Relaxed structures from a DFT study of Ga on As's site near the interface of pseudomorphic Al0.25Ga0.75As on GaAs(001)

They can include metastable forms and reference structures, such as a clean host or a free molecule. Learned potentials proposed many of the starting structures, and made any amorphous part.

A periodic cell (Al12As95Ga85), relaxed in r2SCAN:
192
Lattice="11.3359 0 0 0 11.3359 0 0 0 34.0223" pbc="T T T"
As 1.415 1.415 0.7
As 7.082 1.415 0.699
As 4.254 4.255 0.7
As 9.922 4.254 0.699
As 1.414 7.083 0.699
As 7.082 7.083 0.7
As 4.253 9.922 0.699
As 9.921 9.922 0.7
Ga 2.834 0.001 2.118
Ga 8.501 0.001 2.117
Ga 0 2.835 2.118
Ga 5.669 2.835 2.118
Ga 2.834 5.67 2.118
Ga 8.502 5.669 2.118
Ga 0 8.502 2.118
Ga 5.668 8.503 2.118
As 4.253 1.418 3.53
As 9.918 1.417 3.53
As 1.417 4.254 3.53
As 7.085 4.252 3.531
As 4.251 7.086 3.531
As 9.92 7.085 3.531
As 1.416 9.919 3.53
As 7.084 9.921 3.531
Ga -0.001 0 4.944
Ga 5.668 0.002 4.947
Ga 2.836 2.836 4.943
Ga 8.502 2.834 4.946
Ga 0.001 5.669 4.947
Ga 5.668 5.669 4.945
Ga 2.834 8.503 4.947
Ga 8.503 8.503 4.944
As 1.417 1.418 6.351
As 7.085 1.418 6.362
As 4.252 4.252 6.358
As 9.921 4.25 6.359
As 1.417 7.086 6.362
As 7.085 7.086 6.355
As 4.25 9.921 6.359
As 9.919 9.919 6.358
Ga 2.83 0.005 7.771
Ga 8.503 0 7.777
Ga 0.005 2.831 7.771
Ga 5.668 2.836 7.777
Ga 2.836 5.668 7.777
Ga 8.502 5.669 7.77
Ga -0.001 8.504 7.777
Ga 5.669 8.503 7.77
As 4.245 1.421 9.186
As 9.927 1.415 9.186
As 1.421 4.245 9.186
As 7.088 4.255 9.186
As 4.254 7.089 9.186
As 9.917 7.083 9.186
As 1.415 9.927 9.186
As 7.083 9.917 9.186
Ga 0 0.001 10.615
Ga 5.661 0.001 10.596
Ga 2.835 2.836 10.615
Ga 8.511 2.836 10.596
Ga 0 5.66 10.595
Ga 5.672 5.672 10.604
Ga 2.835 8.511 10.596
Ga 8.499 8.5 10.604
As 1.417 1.418 12.029
As 7.086 1.418 11.992
As 4.26 4.26 12.02
As 9.922 4.25 12.019
As 1.418 7.085 11.991
As 7.085 7.086 12.028
As 4.25 9.923 12.019
As 9.911 9.912 12.02
Ga 8.482 0.001 13.421
Ga 5.69 2.835 13.42
Ga 2.835 5.689 13.421
Ga 8.507 5.664 13.442
Ga 0 8.481 13.419
Ga 5.664 8.508 13.442
Ga 2.835 0 13.452
Ga 0 2.836 13.452
As 4.269 1.446 14.828
As 9.901 1.393 14.829
As 1.444 4.27 14.829
As 1.391 9.9 14.827
As 7.096 4.252 14.863
As 4.251 7.096 14.862
As 9.919 7.078 14.862
As 7.077 9.92 14.862
Ga 0.011 0.009 16.283
Ga 5.651 0.025 16.264
Ga 2.827 2.827 16.288
Ga 8.518 2.811 16.268
Ga 0.023 5.653 16.265
Ga 5.676 5.677 16.279
Ga 2.81 8.518 16.267
Ga 8.497 8.498 16.283
Ga 1.417 1.417 17.573
As 7.083 1.416 17.695
As 9.993 4.181 17.696
As 4.268 4.269 17.669
As 1.415 7.084 17.695
As 7.084 7.087 17.693
As 9.908 9.909 17.668
As 4.178 9.995 17.694
Ga 5.664 2.849 19.094
Ga 8.528 5.645 19.13
Ga 2.848 5.665 19.094
Ga 5.644 8.53 19.131
Ga 11.323 8.509 19.094
Ga 8.508 11.325 19.094
Ga 2.772 0.062 19.26
Ga 0.064 2.774 19.259
As 7.09 4.242 20.537
As 4.241 7.092 20.537
As 9.927 7.086 20.538
As 7.085 9.929 20.537
As 9.89 1.394 20.577
As 4.275 1.452 20.577
As 1.451 4.278 20.578
As 1.391 9.889 20.578
Al 5.679 0 21.977
Ga 8.485 2.836 21.992
Ga 2.853 2.855 22.006
Al 5.673 5.675 21.951
Al 11.335 5.681 21.977
Ga 2.835 8.486 21.992
Ga 8.497 8.499 21.964
Al 11.319 11.32 21.989
As 1.413 1.415 23.383
As 7.078 1.412 23.407
As 4.272 4.273 23.402
As 9.923 4.254 23.385
As 1.411 7.08 23.407
As 7.081 7.082 23.38
As 4.253 9.924 23.385
As 9.908 9.909 23.401
Ga 2.831 0.003 24.808
Ga 0.002 2.833 24.808
Ga 5.669 2.84 24.822
Ga 2.838 5.67 24.822
Ga 8.501 5.67 24.806
Ga 5.668 8.502 24.807
Ga 11.331 8.502 24.821
Ga 8.501 11.332 24.821
As 4.246 1.42 26.229
As 9.92 1.419 26.228
As 1.418 4.247 26.228
As 7.091 4.254 26.231
As 4.252 7.092 26.231
As 9.914 7.083 26.231
As 1.418 9.922 26.229
As 7.082 9.915 26.231
Al 0.001 0.003 27.641
Al 5.665 0.001 27.639
Al 0 5.666 27.639
Al 5.669 5.67 27.64
Ga 2.831 2.833 27.653
Ga 8.505 2.835 27.651
Ga 2.834 8.506 27.651
Ga 8.499 8.5 27.653
As 1.412 1.413 29.063
As 7.081 1.414 29.056
As 4.255 4.256 29.057
As 9.924 4.255 29.061
As 1.413 7.082 29.056
As 7.08 7.081 29.062
As 4.254 9.925 29.061
As 9.922 9.924 29.057
Ga 2.833 0.001 30.48
Ga 8.501 0.001 30.476
Ga 0 2.835 30.48
Ga 5.668 2.835 30.476
Ga 2.834 5.669 30.476
Ga 8.502 5.668 30.479
Ga 0 8.503 30.476
Ga 5.667 8.504 30.479
As 4.25 1.42 31.893
As 9.917 1.418 31.893
As 1.419 4.252 31.893
As 7.085 4.25 31.893
As 4.249 7.087 31.893
As 9.918 7.087 31.893
As 1.417 9.918 31.893
As 7.086 9.919 31.893
Al -0.001 0.001 33.305
Al 5.668 0.001 33.304
Ga 2.835 2.836 33.313
Ga 8.502 2.835 33.313
Al 0 5.669 33.304
Al 5.668 5.669 33.304
Ga 2.833 8.503 33.313
Ga 8.502 8.503 33.313

A periodic cell (Al12As95Ga85, charge +1, net moment 1 μB), relaxed in r2SCAN:
192
Lattice="11.3359 0 0 0 11.3359 0 0 0 34.0223" pbc="T T T"
As 1.415 1.416 0.7
As 7.083 1.416 0.699
As 4.254 4.255 0.7
As 9.922 4.254 0.7
As 1.415 7.084 0.699
As 7.083 7.083 0.7
As 4.254 9.923 0.7
As 9.922 9.922 0.7
Ga 2.835 0.002 2.118
Ga 8.503 0.002 2.117
Ga 0.001 2.836 2.118
Ga 5.669 2.836 2.117
Ga 2.835 5.67 2.117
Ga 8.503 5.67 2.118
Ga 0.001 8.503 2.117
Ga 5.669 8.504 2.118
As 4.253 1.419 3.532
As 9.92 1.418 3.532
As 1.418 4.254 3.532
As 7.086 4.253 3.532
As 4.252 7.087 3.532
As 9.921 7.086 3.532
As 1.417 9.921 3.532
As 7.085 9.922 3.532
Ga 0.001 0.002 4.946
Ga 5.67 0.003 4.946
Ga 2.837 2.837 4.945
Ga 8.503 2.836 4.946
Ga 0.002 5.671 4.946
Ga 5.669 5.67 4.946
Ga 2.835 8.504 4.946
Ga 8.504 8.505 4.945
As 1.42 1.42 6.359
As 7.087 1.42 6.364
As 4.253 4.254 6.364
As 9.922 4.253 6.362
As 1.419 7.088 6.364
As 7.087 7.088 6.361
As 4.252 9.922 6.362
As 9.92 9.921 6.363
Ga 2.835 0.005 7.773
Ga 8.504 0.003 7.777
Ga 0.004 2.836 7.773
Ga 5.67 2.837 7.777
Ga 2.836 5.671 7.777
Ga 8.504 5.671 7.773
Ga 0.002 8.505 7.777
Ga 5.67 8.505 7.773
As 4.251 1.422 9.193
As 9.925 1.418 9.192
As 1.421 4.252 9.193
As 7.091 4.255 9.193
As 4.254 7.091 9.193
As 9.92 7.086 9.194
As 1.417 9.926 9.192
As 7.085 9.921 9.194
Ga 0.003 0.004 10.611
Ga 5.666 0.003 10.605
Ga 2.836 2.837 10.611
Ga 8.512 2.837 10.603
Ga 0.002 5.667 10.605
Ga 5.672 5.673 10.603
Ga 2.836 8.513 10.603
Ga 8.502 8.503 10.605
As 1.419 1.42 12.03
As 7.091 1.42 12.014
As 9.928 4.248 12.03
As 4.258 4.259 12.022
As 1.42 7.092 12.014
As 7.087 7.088 12.028
As 4.247 9.929 12.03
As 9.918 9.919 12.024
Ga 8.497 -0.001 13.433
Ga 5.68 2.84 13.428
Ga 2.839 5.681 13.429
Ga 8.509 5.666 13.436
Ga 5.665 8.51 13.436
Ga 11.334 8.498 13.433
Ga 2.831 0.012 13.46
Ga 0.011 2.832 13.46
As 4.259 1.445 14.853
As 9.921 1.401 14.86
As 1.444 4.259 14.854
As 7.092 4.255 14.856
As 4.254 7.093 14.856
As 9.919 7.083 14.857
As 1.4 9.922 14.86
As 7.082 9.92 14.857
Ga 5.667 0.021 16.26
Ga 8.5 2.818 16.265
Ga 2.865 2.865 16.335
Ga 0.021 5.668 16.26
Ga 5.686 5.687 16.267
Ga 2.817 8.502 16.265
Ga 8.487 8.488 16.27
Ga 11.302 11.303 16.339
Ga 1.423 1.425 17.598
As 7.083 1.416 17.695
As 9.942 4.231 17.672
As 4.295 4.296 17.687
As 1.415 7.084 17.695
As 7.085 7.086 17.689
As 4.229 9.944 17.672
As 9.879 9.88 17.694
Ga 5.674 2.848 19.099
Ga 2.847 5.675 19.099
Ga 8.506 5.664 19.139
Ga 5.662 8.507 19.139
Ga 11.322 8.492 19.103
Ga 8.491 11.323 19.103
Ga 11.298 2.856 19.213
Ga 2.854 11.3 19.213
As 4.257 1.445 20.544
As 7.09 4.243 20.54
As 1.444 4.258 20.544
As 4.242 7.091 20.54
As 9.92 7.083 20.542
As 7.082 9.921 20.542
As 9.895 1.395 20.553
As 1.394 9.896 20.553
Ga 2.837 2.838 21.993
Ga 8.487 2.84 21.99
Al 5.669 5.67 21.957
Al 11.33 5.67 21.967
Ga 2.839 8.488 21.99
Ga 8.498 8.499 21.974
Al 5.669 11.331 21.967
Al 11.329 11.33 21.976
As 1.411 1.412 23.382
As 7.074 1.41 23.389
As 4.261 4.262 23.385
As 9.925 4.25 23.381
As 1.409 7.075 23.389
As 7.079 7.08 23.377
As 4.249 9.926 23.381
As 9.915 9.916 23.386
Ga 2.83 0.001 24.811
Ga 0 2.831 24.811
Ga 5.665 2.837 24.814
Ga 2.836 5.666 24.814
Ga 8.499 5.668 24.808
Ga 5.667 8.501 24.808
Ga 11.329 8.5 24.813
Ga 8.499 11.33 24.813
As 4.246 1.418 26.222
As 9.915 1.418 26.221
As 1.417 4.247 26.222
As 7.087 4.25 26.222
As 4.248 7.088 26.222
As 9.914 7.083 26.223
As 1.417 9.916 26.221
As 7.083 9.915 26.223
Al 5.665 0 27.637
Al -0.001 5.666 27.637
Al 5.667 5.668 27.637
Al 11.334 11.334 27.636
Ga 2.832 2.833 27.652
Ga 8.502 2.833 27.651
Ga 2.832 8.502 27.651
Ga 8.499 8.5 27.652
As 1.411 1.411 29.054
As 7.079 1.412 29.053
As 4.254 4.255 29.053
As 9.922 4.254 29.055
As 1.411 7.08 29.053
As 7.079 7.08 29.055
As 4.253 9.923 29.055
As 9.922 9.922 29.053
Ga 2.832 0 30.477
Ga 8.501 0 30.476
Ga -0.001 2.833 30.477
Ga 5.667 2.834 30.476
Ga 2.833 5.668 30.476
Ga 8.502 5.667 30.477
Ga -0.001 8.502 30.476
Ga 5.666 8.502 30.477
As 4.249 1.418 31.89
As 9.917 1.418 31.89
As 7.085 4.25 31.891
As 1.418 4.25 31.89
As 4.249 7.086 31.891
As 9.917 7.086 31.89
As 1.417 9.918 31.89
As 7.085 9.918 31.89
Al 0 0.001 33.304
Al 5.668 0.001 33.303
Ga 2.834 2.835 33.312
Ga 8.502 2.835 33.312
Al 0 5.669 33.303
Al 5.668 5.669 33.303
Ga 2.834 8.503 33.312
Ga 8.502 8.503 33.312

A periodic cell (Al12As95Ga85, charge +2), relaxed in r2SCAN:
192
Lattice="11.3359 0 0 0 11.3359 0 0 0 34.0223" pbc="T T T"
As 1.414 1.417 0.698
As 7.082 1.418 0.698
As 4.252 4.256 0.698
As 9.92 4.256 0.698
As 1.414 7.085 0.698
As 7.082 7.086 0.698
As 4.252 9.924 0.699
As 9.92 9.924 0.698
Ga 2.835 0.003 2.118
Ga 8.504 0.003 2.118
Ga 0.002 2.837 2.118
Ga 5.669 2.836 2.117
Ga 2.836 5.67 2.117
Ga 8.504 5.67 2.118
Ga 0.001 8.504 2.117
Ga 5.669 8.505 2.118
As 4.252 1.423 3.532
As 9.92 1.422 3.533
As 1.417 4.258 3.532
As 7.084 4.257 3.532
As 4.252 7.09 3.532
As 9.919 7.09 3.532
As 1.416 9.925 3.533
As 7.085 9.925 3.531
Ga 0.002 0.004 4.949
Ga 5.67 0.006 4.946
Ga 2.836 2.84 4.947
Ga 8.504 2.839 4.948
Ga 0.001 5.673 4.949
Ga 5.67 5.673 4.949
Ga 2.835 8.505 4.947
Ga 8.504 8.508 4.947
As 1.42 1.425 6.364
As 7.087 1.424 6.364
As 4.253 4.258 6.366
As 9.921 4.258 6.365
As 1.418 7.091 6.365
As 7.088 7.091 6.364
As 4.253 9.926 6.362
As 9.92 9.924 6.365
Ga 2.838 0.006 7.777
Ga 8.505 0.007 7.779
Ga 0.002 2.839 7.778
Ga 5.672 2.84 7.78
Ga 2.834 5.673 7.781
Ga 8.504 5.675 7.78
Ga 0.002 8.508 7.781
Ga 5.669 8.509 7.775
As 4.257 1.423 9.198
As 9.926 1.42 9.196
As 1.421 4.255 9.199
As 7.094 4.256 9.2
As 4.256 7.093 9.196
As 9.924 7.087 9.202
As 1.42 9.927 9.195
As 7.088 9.923 9.196
Ga 0.006 0.006 10.613
Ga 5.671 0.004 10.612
Ga 2.838 2.836 10.613
Ga 8.514 2.837 10.612
Ga 0.003 5.667 10.615
Ga 5.671 5.674 10.607
Ga 2.836 8.513 10.607
Ga 8.501 8.505 10.609
As 1.424 1.418 12.033
As 7.105 1.415 12.028
As 9.936 4.242 12.042
As 4.261 4.253 12.024
As 1.428 7.087 12.025
As 7.091 7.086 12.03
As 4.251 9.928 12.032
As 9.927 9.92 12.028
Ga 5.685 2.84 13.431
Ga 2.845 5.671 13.437
Ga 8.51 5.664 13.437
Ga 5.666 8.508 13.434
Ga 11.333 8.495 13.437
Ga 8.512 11.329 13.449
Ga 2.834 0.012 13.46
Ga 0.021 2.826 13.469
As 4.27 1.434 14.852
As 9.951 1.395 14.892
As 1.453 4.241 14.874
As 7.099 4.249 14.856
As 4.263 7.084 14.852
As 9.924 7.078 14.859
As 1.415 9.913 14.863
As 7.09 9.914 14.857
Ga 5.685 0.023 16.257
Ga 8.507 2.822 16.271
Ga 0.016 5.66 16.264
Ga 5.695 5.686 16.264
Ga 2.818 8.478 16.26
Ga 8.484 8.478 16.267
Ga 2.902 2.856 16.35
Ga 11.312 11.252 16.363
Ga 1.373 1.485 17.596
As 4.255 9.915 17.649
As 7.091 1.414 17.695
As 9.927 4.246 17.683
As 4.306 4.303 17.693
As 1.416 7.074 17.695
As 7.085 7.083 17.689
As 9.868 9.865 17.707
Ga 5.684 2.852 19.093
Ga 2.839 5.669 19.107
Ga 8.495 5.668 19.142
Ga 5.672 8.492 19.144
Ga 11.313 8.472 19.101
Ga 8.49 11.328 19.115
Ga 11.292 2.849 19.188
Ga 2.927 11.207 19.224
As 4.232 1.459 20.517
As 7.084 4.246 20.544
As 1.426 4.259 20.539
As 4.237 7.09 20.538
As 9.909 7.081 20.547
As 1.373 9.902 20.537
As 7.076 9.921 20.54
As 9.887 1.41 20.553
Al 11.317 0.011 21.972
Ga 2.812 2.844 21.988
Ga 8.478 2.843 21.993
Al 5.66 5.671 21.959
Al 11.319 5.669 21.966
Ga 2.836 8.491 21.986
Ga 8.49 8.502 21.977
Al 5.653 11.331 21.953
As 1.405 1.411 23.382
As 7.058 1.413 23.378
As 9.919 4.249 23.382
As 4.252 4.257 23.378
As 1.4 7.079 23.381
As 7.074 7.079 23.376
As 4.242 9.93 23.375
As 9.913 9.919 23.38
Ga 2.824 0.002 24.811
Ga 5.654 2.838 24.813
Ga 11.329 2.831 24.811
Ga 2.829 5.667 24.807
Ga 8.493 5.668 24.809
Ga 5.661 8.501 24.804
Ga 11.323 8.503 24.811
Ga 8.487 11.331 24.804
As 4.241 1.417 26.22
As 9.906 1.416 26.214
As 1.413 4.247 26.217
As 7.082 4.247 26.218
As 4.243 7.087 26.214
As 9.911 7.084 26.218
As 1.414 9.915 26.218
As 7.078 9.914 26.217
Al 5.662 -0.001 27.635
Ga 2.828 2.835 27.649
Ga 8.496 2.831 27.649
Al 5.662 5.668 27.633
Al 11.332 5.666 27.634
Ga 2.828 8.5 27.648
Ga 8.495 8.5 27.648
Al 11.327 11.332 27.63
As 1.407 1.411 29.048
As 7.077 1.411 29.051
As 4.251 4.254 29.051
As 9.919 4.253 29.051
As 1.41 7.079 29.05
As 7.076 7.079 29.051
As 4.251 9.921 29.05
As 9.919 9.921 29.05
Ga 5.665 2.833 30.474
Ga 11.333 2.832 30.474
Ga 2.832 5.667 30.474
Ga 8.499 5.666 30.473
Ga 5.665 8.501 30.475
Ga 11.334 8.5 30.474
Ga 2.83 11.334 30.473
Ga 8.499 11.334 30.474
As 4.247 1.417 31.887
As 9.916 1.417 31.888
As 1.416 4.249 31.887
As 7.084 4.249 31.888
As 4.248 7.086 31.888
As 9.915 7.086 31.887
As 1.416 9.917 31.887
As 7.084 9.918 31.888
Al 0 0.001 33.302
Al 5.667 0 33.302
Ga 2.834 2.833 33.31
Ga 8.502 2.834 33.31
Al 0 5.668 33.302
Al 5.668 5.668 33.302
Ga 2.834 8.503 33.311
Ga 8.502 8.501 33.31

A periodic cell (Al12As95Ga85, charge +2), relaxed in r2SCAN:
192
Lattice="11.3359 0 0 0 11.3359 0 0 0 34.0223" pbc="T T T"
As 1.417 1.416 0.698
As 7.085 1.416 0.698
As 4.255 4.254 0.698
As 9.924 4.253 0.699
As 1.418 7.084 0.698
As 7.085 7.083 0.698
As 4.255 9.922 0.698
As 9.924 9.922 0.698
Ga 2.837 0.003 2.118
Ga 8.504 0.003 2.117
Ga 0.003 2.836 2.118
Ga 5.67 2.837 2.117
Ga 2.836 5.671 2.117
Ga 8.505 5.671 2.117
Ga 0.003 8.505 2.117
Ga 5.67 8.505 2.117
As 4.258 1.418 3.532
As 9.925 1.417 3.533
As 1.423 4.253 3.532
As 7.09 4.253 3.532
As 4.257 7.086 3.532
As 9.926 7.086 3.531
As 1.423 9.922 3.533
As 7.09 9.921 3.532
Ga 0.004 0.003 4.949
Ga 5.673 0.003 4.949
Ga 2.84 2.838 4.947
Ga 8.506 2.837 4.947
Ga 0.007 5.672 4.946
Ga 5.673 5.671 4.949
Ga 2.84 8.505 4.948
Ga 8.508 8.505 4.946
As 1.426 1.422 6.364
As 7.092 1.419 6.365
As 4.259 4.255 6.366
As 9.927 4.254 6.362
As 1.424 7.088 6.364
As 7.092 7.09 6.364
As 4.259 9.922 6.365
As 9.924 9.921 6.365
Ga 2.839 0.004 7.778
Ga 8.508 0.004 7.781
Ga 0.007 2.84 7.776
Ga 5.673 2.835 7.78
Ga 2.84 5.674 7.78
Ga 8.509 5.67 7.775
Ga 0.008 8.506 7.778
Ga 5.675 8.506 7.78
As 4.256 1.423 9.199
As 9.928 1.422 9.194
As 1.424 4.259 9.198
As 7.093 4.257 9.196
As 4.256 7.096 9.2
As 9.923 7.09 9.196
As 1.421 9.927 9.195
As 7.088 9.926 9.201
Ga 0.006 0.008 10.612
Ga 5.668 0.004 10.615
Ga 2.837 2.84 10.612
Ga 8.514 2.838 10.607
Ga 0.004 5.673 10.612
Ga 5.675 5.673 10.606
Ga 2.838 8.517 10.611
Ga 8.506 8.503 10.609
As 1.419 1.425 12.032
As 7.088 1.43 12.025
As 4.254 4.263 12.024
As 9.929 4.252 12.032
As 1.416 7.107 12.027
As 7.087 7.093 12.03
As 4.243 9.938 12.042
As 9.92 9.928 12.028
Ga 5.672 2.846 13.437
Ga 2.84 5.687 13.43
Ga 8.509 5.668 13.434
Ga 5.664 8.512 13.437
Ga 11.329 8.514 13.449
Ga 8.496 11.334 13.437
Ga 2.827 0.023 13.469
Ga 0.013 2.835 13.46
As 9.915 1.417 14.865
As 4.242 1.455 14.873
As 1.435 4.272 14.851
As 7.085 4.264 14.852
As 4.25 7.1 14.855
As 9.915 7.092 14.857
As 7.079 9.926 14.859
As 1.396 9.953 14.892
Ga 5.66 0.018 16.264
Ga 8.479 2.819 16.26
Ga 2.857 2.905 16.349
Ga 0.023 5.686 16.256
Ga 5.687 5.697 16.263
Ga 2.823 8.507 16.27
Ga 8.478 8.486 16.267
Ga 11.253 11.311 16.366
Ga 1.486 1.379 17.595
As 9.916 4.256 17.65
As 7.074 1.417 17.694
As 4.303 4.309 17.692
As 1.414 7.093 17.695
As 7.083 7.087 17.689
As 4.246 9.928 17.682
As 9.865 9.869 17.707
Ga 5.668 2.841 19.105
Ga 2.851 5.686 19.093
Ga 8.492 5.673 19.144
Ga 5.668 8.496 19.142
Ga 11.327 8.49 19.115
Ga 8.471 11.315 19.101
Ga 11.208 2.927 19.223
Ga 2.844 11.287 19.188
As 4.254 1.427 20.535
As 9.902 1.375 20.536
As 1.459 4.235 20.517
As 7.089 4.238 20.537
As 4.245 7.086 20.544
As 9.92 7.078 20.54
As 7.08 9.912 20.546
As 1.408 9.885 20.555
Ga 2.843 2.814 21.988
Ga 8.49 2.837 21.985
Al 5.669 5.662 21.959
Al 11.33 5.654 21.953
Ga 2.843 8.479 21.994
Ga 8.501 8.492 21.977
Al 0.01 11.319 21.972
Al 5.667 11.322 21.965
As 1.411 1.407 23.381
As 7.077 1.403 23.38
As 9.929 4.243 23.375
As 4.256 4.253 23.378
As 1.412 7.06 23.378
As 7.078 7.075 23.376
As 4.249 9.921 23.382
As 9.918 9.915 23.38
Ga 0.001 2.826 24.811
Ga 5.666 2.83 24.807
Ga 2.837 5.656 24.813
Ga 8.5 5.662 24.804
Ga 5.668 8.495 24.808
Ga 11.329 8.489 24.804
Ga 2.83 11.331 24.811
Ga 8.501 11.325 24.81
As 4.246 1.415 26.217
As 9.914 1.416 26.217
As 1.416 4.243 26.22
As 7.086 4.245 26.214
As 4.247 7.083 26.217
As 9.913 7.08 26.217
As 1.416 9.908 26.214
As 7.083 9.913 26.218
Ga 2.834 2.83 27.649
Ga 8.499 2.83 27.648
Al 5.667 5.664 27.633
Al 11.334 5.663 27.635
Ga 2.831 8.498 27.648
Ga 8.499 8.497 27.648
Al 5.665 11.333 27.634
Al 11.331 11.329 27.63
As 1.41 1.409 29.048
As 7.078 1.411 29.05
As 9.921 9.921 29.05
As 4.253 4.253 29.05
As 9.92 4.253 29.05
As 1.41 7.079 29.051
As 7.078 7.078 29.05
As 4.252 9.921 29.05
Ga 2.831 -0.001 30.473
Ga 8.5 0 30.474
Ga 5.667 2.833 30.474
Ga 11.333 2.831 30.473
Ga 2.832 5.667 30.473
Ga 8.5 5.667 30.475
Ga 5.665 8.501 30.473
Ga 11.334 8.501 30.474
As 4.249 1.418 31.887
As 9.917 1.417 31.887
As 1.417 4.249 31.886
As 7.085 4.249 31.888
As 4.249 7.086 31.888
As 9.917 7.086 31.888
As 1.417 9.918 31.887
As 7.085 9.917 31.887
Al 0 0.002 33.302
Al 5.668 0.002 33.301
Ga 2.833 2.836 33.31
Ga 8.502 2.836 33.311
Al 0 5.669 33.302
Al 5.668 5.67 33.302
Ga 2.834 8.504 33.31
Ga 8.501 8.504 33.31

A periodic cell (Al12As95Ga85, charge +1, net moment 1 μB), relaxed in HSE06:
192
Lattice="11.3359 0 0 0 11.3359 0 0 0 34.0223" pbc="T T T"
As 1.414 1.413 0.695
As 7.082 1.413 0.694
As 4.256 4.254 0.694
As 9.924 4.254 0.695
As 1.414 7.08 0.694
As 7.082 7.081 0.695
As 4.255 9.922 0.695
As 9.923 9.922 0.694
Ga 2.835 0 2.113
Ga 8.502 0 2.112
Ga 0.001 2.834 2.113
Ga 5.669 2.834 2.112
Ga 2.835 5.668 2.112
Ga 8.503 5.668 2.112
Ga 0.001 8.501 2.112
Ga 5.669 8.502 2.112
As 4.251 1.418 3.527
As 9.918 1.417 3.527
As 1.417 4.253 3.527
As 7.085 4.252 3.527
As 4.251 7.086 3.527
As 9.919 7.086 3.527
As 1.416 9.919 3.527
As 7.084 9.92 3.527
Ga 5.668 0.002 4.941
Ga 11.334 0.001 4.94
Ga 2.834 2.837 4.94
Ga 8.501 2.835 4.941
Ga 0 5.67 4.941
Ga 5.667 5.669 4.94
Ga 2.833 8.503 4.941
Ga 8.502 8.503 4.94
As 1.415 1.42 6.354
As 7.083 1.419 6.359
As 4.25 4.255 6.359
As 9.918 4.253 6.357
As 1.416 7.087 6.359
As 7.083 7.088 6.357
As 4.249 9.922 6.358
As 9.916 9.921 6.359
Ga 2.83 0.005 7.767
Ga 8.499 0.002 7.772
Ga -0.001 2.836 7.768
Ga 5.666 2.837 7.771
Ga 2.833 5.672 7.772
Ga 8.501 5.67 7.767
Ga 5.666 8.505 7.768
Ga 11.334 8.505 7.771
As 4.244 1.422 9.188
As 9.918 1.42 9.188
As 1.415 4.253 9.189
As 7.085 4.256 9.19
As 4.249 7.093 9.191
As 9.915 7.086 9.19
As 1.413 9.927 9.188
As 7.079 9.922 9.191
Ga 5.657 0.004 10.598
Ga 11.333 0.005 10.603
Ga 2.83 2.838 10.603
Ga 8.504 2.838 10.598
Ga 5.668 5.674 10.597
Ga 11.333 5.668 10.598
Ga 2.831 8.515 10.598
Ga 8.497 8.503 10.598
As 1.413 1.422 12.027
As 7.077 1.422 12.011
As 9.925 4.246 12.027
As 4.249 4.26 12.018
As 1.413 7.096 12.011
As 7.082 7.089 12.024
As 4.239 9.933 12.03
As 9.911 9.922 12.018
Ga 5.668 2.842 13.423
Ga 2.836 5.688 13.418
Ga 8.505 5.666 13.423
Ga 5.659 8.511 13.426
Ga 11.328 8.504 13.424
Ga 8.484 11.334 13.419
Ga 2.821 0.015 13.452
Ga 0.005 2.831 13.45
As 9.904 1.401 14.849
As 1.436 4.268 14.847
As 7.084 4.258 14.85
As 4.242 1.447 14.863
As 4.247 7.099 14.854
As 9.912 7.087 14.85
As 1.39 9.93 14.865
As 7.072 9.923 14.854
Ga 8.474 2.802 16.245
Ga 0.032 5.694 16.243
Ga 5.657 0.017 16.255
Ga 2.883 2.929 16.321
Ga 5.686 5.696 16.254
Ga 2.817 8.511 16.258
Ga 8.476 8.485 16.257
Ga 11.24 11.286 16.32
Ga 1.552 1.284 17.499
As 9.918 4.252 17.635
As 7.07 1.414 17.695
As 4.311 4.31 17.702
As 1.416 7.096 17.695
As 7.082 7.087 17.691
As 4.237 9.934 17.683
As 9.862 9.861 17.704
Ga 5.677 2.845 19.111
Ga 2.86 5.701 19.089
Ga 8.496 5.675 19.135
Ga 5.667 8.503 19.134
Ga 11.325 8.492 19.113
Ga 8.468 11.309 19.09
Ga 2.88 11.283 19.243
Ga 11.124 3.042 19.338
As 9.902 1.359 20.548
As 7.097 4.24 20.545
As 1.479 4.259 20.546
As 9.928 7.074 20.547
As 4.28 1.436 20.566
As 4.254 7.088 20.552
As 1.402 9.883 20.57
As 7.083 9.913 20.553
Ga 2.852 2.812 22.008
Ga 8.493 2.835 21.994
Al 0.004 5.668 21.972
Al 5.678 5.664 21.96
Ga 2.846 8.482 21.998
Ga 8.506 8.491 21.975
Al 0.019 11.319 21.988
Al 5.681 11.325 21.979
As 1.416 1.406 23.395
As 7.089 1.401 23.395
As 9.936 4.245 23.381
As 4.267 4.257 23.386
As 1.419 7.066 23.395
As 7.084 7.074 23.38
As 4.259 9.921 23.388
As 9.923 9.914 23.384
Ga 0.005 2.829 24.82
Ga 5.674 2.832 24.814
Ga 2.844 5.657 24.821
Ga 8.507 5.663 24.806
Ga 0.001 8.495 24.812
Ga 5.675 8.495 24.81
Ga 2.841 11.328 24.819
Ga 8.512 11.325 24.82
As 4.256 1.413 26.224
As 9.924 1.412 26.228
As 1.423 4.243 26.229
As 7.093 4.247 26.222
As 4.257 7.082 26.225
As 9.921 7.078 26.222
As 1.421 9.911 26.224
As 7.089 9.911 26.225
Al 0.004 5.663 27.638
Al 5.674 5.664 27.637
Al 0.005 11.329 27.64
Al 5.673 11.331 27.638
Ga 2.84 2.827 27.655
Ga 8.506 2.829 27.653
Ga 2.838 8.497 27.652
Ga 8.506 8.495 27.651
As 1.416 1.406 29.054
As 7.083 1.408 29.053
As 4.261 4.253 29.052
As 9.928 4.252 29.053
As 1.415 7.076 29.053
As 7.083 7.075 29.054
As 4.259 9.921 29.053
As 9.927 9.919 29.052
Ga 0.004 2.83 30.475
Ga 5.672 2.831 30.476
Ga 2.838 5.664 30.475
Ga 8.506 5.664 30.476
Ga 0.003 8.498 30.476
Ga 5.671 8.499 30.475
Ga 2.838 11.332 30.477
Ga 8.505 11.332 30.475
As 4.253 1.415 31.889
As 9.921 1.415 31.888
As 1.42 4.248 31.888
As 7.088 4.248 31.889
As 4.253 7.083 31.889
As 9.921 7.083 31.889
As 1.419 9.916 31.889
As 7.087 9.916 31.889
Ga 2.836 2.832 33.31
Ga 8.504 2.832 33.309
Al 0.002 5.666 33.3
Al 5.67 5.666 33.3
Ga 2.836 8.5 33.31
Ga 8.504 8.5 33.309
Al 0.002 11.334 33.3
Al 5.67 11.334 33.3
